compound, symmetry, method, transverse speed of sound in a polycrystal [km/s], elastic Debye temperature [K]
monoclinic Nb2Mo8CuPtAl4, "Cm, monoclinic", PET-OMAD-S (machine-learned potential), 3.133, 421.8
orthorhombic MgZnW2N4, "Imm2, orthorhombic", PET-OMAD-S (machine-learned potential), 3.706, 574.4
Co2Ni3Cu, P-3m1, DFT (PBEsol), 3.284, 498.4
Li2BaSiSTe3, Cm, DFT (r2SCAN), 1.855, 199.2
tetragonal SrCaSi, "P4/nmm, tetragonal", DFT (r2SCAN), 2.752, 288.4
orthorhombic Ru4IrPtNi2Al8, "Fmm2, orthorhombic", PET-OMat-S (machine-learned potential), 3.413, 476.8
monoclinic Fe2PtCo4Ni2, "C2/m, monoclinic", EAM (force field), 2.193, 327.0
orthorhombic Ba2Sr2SeTe3, "Cmmm, orthorhombic", DFT (PBEsol), 2.024, 200.1